Calculated properties

At the PBEsol level, rhombohedral InVNAs (R3m) (remark: doubtful) shows an atomic volume of 16.6 Å³/atom.